Simulation summary

When TaCoNi2 (space group P4/mmm) is calculated with DFT (PBEsol), the formation energy per atom is -0.35 eV atom⁻¹.

We ran r²SCAN-L on RbAg2AuS2 (space group C2/m, monoclinic) (C2/m chemical order, 33% hetero-pairs) and found that its orientationally averaged effective hole mass (harmonic average) is 0.657 m₀.

When Cs4Sn2Cl4IBr3 (space group Amm2, orthorhombic) is calculated with rSCAN, the effective mass of electrons is 0.28 m₀.

When wurtzite ZnSe is calculated with PET-MAD-S 1.6 (machine-learned potential), the formation energy per atom is -0.87 eV atom⁻¹. Measurements on ZnSe (F-43m) find a formation enthalpy of -163 kJ/mol (298 K).